Si, gold–germanium defect pair (Au_Si–Ge_Si); DFT-HSE06 (remark: at or just beyond a band edge in HSE06); transition level ε(+1/+2) measured from the VBM -0.06 eV; transition level ε(+1/+2) measured down from the CBM 1.21 eV; transition level ε(-2/-1) measured from the VBM 1.20 eV; transition level ε(-2/-1) measured down from the CBM -0.06 eV
RbBSe3 in P21/c, Rb vacancy, in the growth that favours it most; r²SCAN+rVV10 with HSE06 band edges (remark: further charges may be stable); E_form (E_F at midgap) 0.14 eV
Mo4 O15 Y2 in P21/c, zirconium-on-yttrium substitution (Zr_Y); r²SCAN with HSE06 band edges (remark: further charges may be stable); transition level ε(0/+1) measured from the VBM 3.61 eV; donor ionization energy (0/+1) 1.19 eV
Ba2 Na2 O2 S4 U1 in P-1, neutral missing sulfur atom (v_S), site 2i at 0.32 0.66 0.82, S-rich; DFT-r2SCAN; ΔE_f 2.15 eV
KBr, Schottky pair, rock-salt; DFT-r2SCAN; formation energy in the dilute limit (unbound, fully charged defects) 2.22 eV
LaFe2AsN in Cmcm, (112) surface, ending in FeAs over Fe; DFT-r2SCAN; shift of the outer As atoms toward the vacuum, relative to the slab midplane 0.12 Å; shift of the outer Fe atoms toward the vacuum, relative to the slab midplane -0.36 Å
CuMgVO4 in Cmcm, Pr-on-Cu substitution, in the growth regime where the defect forms most readily; r²SCAN with HSE06 band edges (remark: further charges may be stable); E_form (E_F at midgap) 3.99 eV
clinopyroxene ZnSiO3 in C2/c, interstitial Zn; DFT-HSE06 (remark: further charges may be stable); transition level ε(0/+2) measured from the VBM 4.60 eV; transition level ε(0/+2) measured down from the CBM 0.94 eV